With r2SCAN+U, we obtain for Mn6O12V (space group R-3) a magnetization M of 1.21 μB/atom. Calculations on FeMgN4W2 (space group P2_1/m) with DFT-r2SCAN yield a magnetization M of 0.49 μB/atom. Calculations on CaNiPt2 (space group R-3m) with DFT-r2SCAN yield a magnetization M of 0.05 μB/atom. Calculations on MnFeAl (space group P4/nmm) with DFT-r2SCAN yield a magnetization M of 0.00 μB/atom.